First-principles data

Formula	Space group	Theory	Result
In₄GeS₄	Pa3̄, No. 205	r²SCAN	average atomic basin volume of indium from Bader analysis 20.9 Å3; average atomic basin volume of germanium from Bader analysis 28.1 Å3; average atomic basin volume of sulfur from Bader analysis 30.3 Å3
Hf₃MnAl₃Ge₂	P6̄2m, No. 189	r²SCAN	average atomic basin volume of hafnium from Bader analysis 15.3 Å3; average atomic basin volume of manganese from Bader analysis 25.6 Å3; average atomic basin volume of aluminum from Bader analysis 9.0 Å3; average atomic basin volume of germanium from Bader analysis 25.7 Å3
Sc4PdAl	F-43m	r²SCAN	average atomic basin volume of scandium from Bader analysis 15.1 Å3; average atomic basin volume of palladium from Bader analysis 33.7 Å3; average atomic basin volume of aluminum from Bader analysis 31.1 Å3
W₂Fe	I4/mcm, No. 140	r²SCAN	average atomic basin volume of tungsten from Bader analysis 15.4 Å3; average atomic basin volume of iron from Bader analysis 11.4 Å3
Li₃Fe₂O₆	C2/m, No. 12	r²SCAN+U	average atomic basin volume of lithium from Bader analysis 2.9 Å3; average atomic basin volume of iron from Bader analysis 6.5 Å3; average atomic basin volume of oxygen from Bader analysis 13.0 Å3
Pt₂Ga	Pmma, No. 51	r²SCAN	average atomic basin volume of platinum from Bader analysis 17.3 Å3; average atomic basin volume of gallium from Bader analysis 10.3 Å3
Sr₂CuSbS₅	Cmc2₁, No. 36	r²SCAN	average atomic basin volume of strontium from Bader analysis 18.7 Å3; average atomic basin volume of copper from Bader analysis 15.0 Å3; average atomic basin volume of antimony from Bader analysis 16.9 Å3; average atomic basin volume of sulfur from Bader analysis 27.7 Å3
Nb₂RuGa₃	P6₃/mmc, No. 194	r²SCAN	average atomic basin volume of niobium from Bader analysis 15.8 Å3; average atomic basin volume of ruthenium from Bader analysis 18.5 Å3; average atomic basin volume of gallium from Bader analysis 13.8 Å3